First-principles data

Compound	Case	Theory	Remark	Result
Cu(CH3N(CH3)CH2C(CH3)O)(dmap) adsorbed on Al/Cu-terminated η2-CuAl(001) (axes b < c < a)	dmap: 1-dimethylamino-2-propoxide	RPBE//rev-vdW-DF2	the same calculation in rev-vdW-DF2 missed its lab check	formation energy (reference states: Cu(s), CH4(g), H2O(g), NH3(g), H2(g)) 11.34 eV
interstitial H in amorphous In2O3 (in cells of 150 atoms)	mean over sites, Fermi level at the conduction band minimum, against ½H2	DD-PBE0	a learned potential made the glass; not checked against measurements	defect formation energy E^f[X^q] for q = +1 -1.09 eV; defect formation energy for q = -1, with only the hydride counted at q = -1 1.53 eV
interstitial-type O defect near the interface of a monoclinic HfO2(001) layer on non-crystalline SiO2	6.3 Å into the monoclinic HfO2 from interface 1, bonded to 3 Hf + 1 O at charge +2, bonded to 3 Hf at charge -2, Fermi level at the VBM of monoclinic HfO2, against O2 molecules	HISS	one site in one model; the defect moves or rebonds away from this site; its depth differs with its charge; not checked against measurements	E^f (q = -2) 7.51 eV
interstitial H near the pseudomorphic Al0.25Ga0.75N/GaN(0001) interface	5.3 Å into the GaN from interface 1, the Ga face, (0001), of GaN against Al0.25Ga0.75N, bonded to 1 N at charge +1, bonded to 3 Ga at charge -1, Fermi level at the VBM of GaN, against H2 molecules	DFT-HSE06	one site in one model; its depth differs with its charge; not checked against measurements	E^f (q = +1) -0.71 eV
V_As near the Al2O3/In0.5Ga0.5As(110) interface	0.6 Å into the In0.5Ga0.5As from interface 1, the upper (110) face of In0.5Ga0.5As against Al2O3, at a site bonded to 1 Al + 2 Ga + 1 In, Fermi level at the VBM of In0.5Ga0.5As, against grey As	HISS	one site in one model; includes a wider rearrangement of the stack; not converged with the cell's size; not checked against measurements	E^f (q = -1) 1.56 eV
interstitial H near the interface of Si3N4 on the polar faces of GaN	4.9 Å into the GaN from interface 2, the N face, (000-1), of GaN against Si3N4, bonded to 1 N at charge +1, bonded to 3 Ga at charge -1, Fermi level at the VBM of GaN, against H2 molecules	DFT-r2SCAN	one site in one model; not checked against measurements	E^f (q = +1) -0.80 eV; E^f (q = 0) 2.92 eV; E^f (q = -1) 4.39 eV
substitutional N on an O site near the amorphous Al2O3/amorphous InGaZnO4 interface	2.6 Å into the amorphous Al2O3 from interface 2, at a site bonded to 2 Al, Fermi level at the VBM of amorphous InGaZnO4, against N2 molecules and O2 molecules	HISS	one site in one model; its depth differs with its charge; not checked against measurements	E^f (q = +1) 2.97 eV
SiH3 adsorbed on Co/Si-terminated CoSi(100) precovered with 13.7 Si per nm²	1.17 nm² cell	r2SCAN+rVV10//rev-vdW-DF2	the same calculation in rev-vdW-DF2 missed its lab check on clean surfaces; the slab's lower magnetic state isn't used	formation energy referenced to gas-phase SiH4 and H2 -0.79 eV; coverage-induced change in adsorption energy from the clean surface (positive if weaker) 0.66 eV
chlorine interstitial (Cl_i) in amorphous In-Zn oxide with In:Zn = 2:1	site where it relaxes to chloride at q = -1, with a Cl–Zn bond of 2.23 Å and a Cl–In bond of 2.79 Å, Fermi level at the CBM, referenced to ½Cl2	DD-PBE0	a learned potential made the glass; not checked against measurements; one site in one model	defect formation energy E^f[X^q] for q = -1 -0.70 eV
SiH3SiHSiH3 adsorbed on Ru/Si-terminated CsCl-type RuSi(110) precovered with 6.2 CO per nm²	simulation cell of 0.97 nm² in the surface plane	r2SCAN+rVV10//rev-vdW-DF2	the same calculation in rev-vdW-DF2 missed its lab check on clean surfaces; an adsorbed state may be short-lived	formation energy referenced to gas-phase SiH4 and H2 -1.15 eV
V_O near the HfO2/GaN(0001) interface	GaN(000-1)/a-HfO2, N face, interface 2, 2.1 Å into a-HfO2, site coordinated by 3 Hf, Fermi energy at the GaN valence-band edge, vs. O2 molecules	DFT-r2SCAN	one site in one model; not checked against measurements	E^f (q = +1) 4.39 eV; E^f (q = 0) 6.75 eV
an O vacancy near the interface of SiO2 on the polar faces of Al0.25Ga0.75N	4.7 Å into the amorphous SiO2 from interface 2, the N face, (000-1), of Al0.25Ga0.75N against SiO2, at a site bonded to 2 Si, Fermi level at the VBM of Al0.25Ga0.75N, against O2 molecules	DFT-r2SCAN	one site in one model; not checked against measurements	E^f (q = 0) 5.43 eV
Ge on Si's site near the interface of HfO2/SiO2 on Si(001)	0.7 Å into the amorphous SiO2 from interface 2, the first interface of SiO2 with HfO2, at a site bonded to 4 O, Fermi level at the VBM of Si, against Ge and Si	DFT-r2SCAN	one site in one model; not converged with the cell's size; not checked against measurements	E^f (q = 0) 3.70 eV
Al(EtCp)I adsorbed on Al-terminated NiAl(100)	-	RPBE//rev-vdW-DF2	the same calculation in rev-vdW-DF2 missed its lab check; an adsorbate's ring lies on the surface, and has nearly left its metal	formation energy w.r.t. Al(s) + CH4(g) + HI(g) + H2(g) 6.14 eV
F_i near the a-HfO2/a-InGa3Zn2O8 interface	5.4 Å from interface 1 in a-InGa3Zn2O8, bonded to 1 Ga for q = +1 and to 2 Zn for q = -1, E_F at the VBM of a-InGa3Zn2O8, relative to F2 molecules	DFT-HSE06	one site in one model; includes a wider rearrangement of the stack; the defect moves or rebonds away from this site; not checked against measurements	E^f (q = +1) -3.07 eV
Ge on Si's site near the interface of pseudomorphic Si0.75Ge0.25 on Si(001)	7.5 Å into the Si from interface 1, at a site bonded to 4 Si, Fermi level at the VBM of Si0.75Ge0.25, against Ge and Si	DFT-r2SCAN	one site in one model; not checked against measurements	E^f (q = 0) 0.03 eV
atomic O adsorbed on Mo(110) precovered with 1.1 PhMe per nm²	simulation cell of 1.75 nm² in the surface plane	rev-vdW-DF2	this method missed its lab check on clean surfaces	formation energy referenced to gas-phase H2O and H2 -1.83 eV
CH2CHCHC* on Al/Cu-terminated θ-CuAl2(101)	-	r2SCAN+rVV10//rev-vdW-DF2	the same calculation in rev-vdW-DF2 missed its lab check; the surface itself rearranges	formation energy referenced to gas-phase CH4 and H2 5.33 eV
substitutional In on an Si site near the amorphous SiO2/amorphous InGaZnO4 interface	2.1 Å into the amorphous SiO2 from interface 2, at a site bonded to 4 O, Fermi level at the VBM of amorphous InGaZnO4, against tetragonal In and Si	DFT-r2SCAN	one site in one model; includes a wider rearrangement of the stack; not converged with the cell's size; not checked against measurements	E^f (q = +1) 5.26 eV; E^f (q = 0) 5.63 eV; E^f (q = -1) 5.72 eV
CH2OH* on hfac-precovered Rh(211) (1.7 hfac/nm²)	1.78 nm² cell, hfac: hexafluoroacetylacetonate	rev-vdW-DF2	this method missed its lab check on clean surfaces; the layer has a lower arrangement that the search missed; the search may have missed a lower arrangement of the layer	formation energy referenced to gas-phase CH4, H2O and H2 0.42 eV
SiBrCH3 adsorbed on Si/Ti-terminated C54-TiSi2(131) (axes a < b < c)	-	rev-vdW-DF2	this method missed its lab check; some starts fell apart, so it may be short-lived	formation energy (gas-phase reference states: CH4, SiH4, HBr, H2) -1.92 eV
Si4O5N2/Si(001) interface with a nearby nitrogen vacancy	1.7 Å inside amorphous Si4O5N2 from interface 1, site with 3 bonds to Si, E_F set at E_V of Si, exchange with N2 molecules	DFT-HSE06	one site in one model; the carrier is trapped on other atoms nearby; its rebonding leaves an atom further out short of a bond; not checked against measurements	E^f (q = 0) 4.27 eV
SiH3SiH2 on Si-terminated NiSi2(111) with 9.5 Cl atoms per nm² preadsorbed	simulation cell of 1.15 nm² in the surface plane	optB88-vdW//rev-vdW-DF2	the same calculation in rev-vdW-DF2 missed its lab check on clean surfaces; the surface itself rearranges; the layer rearranges into a higher form than its reference, and a lower one may exist	formation energy referenced to gas-phase SiH4 and H2 0.48 eV; coverage-induced change in adsorption energy from the clean surface (positive if weaker) 1.22 eV
C on Si's site near the interface of SiO2 on the polar faces of 4H-SiC	1.3 Å into the amorphous SiO2 from interface 2, the C face, (000-1), of 4H-SiC against SiO2, at a site bonded to 4 O, Fermi level at the VBM of 4H-SiC, against graphite and Si	HISS	one site in one model; includes a wider rearrangement of the stack; involves a charge that breaks a bond of the interface's own; not checked against measurements	E^f (q = -2) 12.49 eV